First-principles data

amorphous InGaZnO4 quenched at 3 K/ps, Zn atom (bonded to 4 O at 1.87 to 2.12 Å), melt-quench model no. 5, without defects
functional: HSE06 on r2SCAN geometries
remark: such values missed their lab check; a learned potential made the glass
quadrupole coupling C_Q of ⁶⁷Zn: 29.3 MHz